Simulation summary

A (110)-oriented surface of tetragonal WMo2Cr intermetallic (space group P4/mmm, tetragonal) (thickness t = 8.7 Å) was studied in LDA, where its DOS within ~0.2 eV of EF equals 1.014 states/eV per atom. hexagonal close-packed aluminum was studied in BLYP, where its DOS within ~0.2 eV of EF equals 0.407 states/eV per atom and its average Fermi velocity equals 15.04 10⁵ m/s.